DFT results

formula & space group & method & result \\
\hline
Hg3Pb3SSeTe4 & Cm & DFT (r2SCAN) & average bond length from Te to its 3 closest atoms 2.937 Å; average bond length from S to its 3 closest atoms 2.681 Å \\
Ir2Se3Te3V & Cm & DFT (r2SCAN) & average bond length from Te to its 3 closest atoms 2.646 Å; average bond length from Se to its 3 closest atoms 2.549 Å \\
Pd3PtSe4Te4 & Cm & r2SCAN+D3(BJ) & average bond length from Te to its 3 closest atoms 2.655 Å; average bond length from Se to its 3 closest atoms 2.587 Å \\
IrKSeTe & C2/m & DFT (r2SCAN) & average bond length from Te to its 3 closest atoms 2.673 Å; average bond length from Se to its 3 closest atoms 2.572 Å \\
ordered NiNb2S4Te1.5Se0.5 & P1 & r2SCAN+D3(BJ) & average bond length from Te to its 3 closest atoms 2.709 Å \\
ordered Zr0.5Hf0.5S1.5Te0.5 & Cm & r2SCAN+D3(BJ) & average bond length from Te to its 3 closest atoms 2.882 Å \\
AuBaScTe3 & P2_1/m & hybrid DFT (HSE06) & average bond length from Te to its 3 closest atoms 2.910 Å \\
ordered In0.25Al0.625Ga0.125Te0.5S0.5 & Cm & HSE06+D3 & average bond length from Te to its 3 closest atoms 2.683 Å \\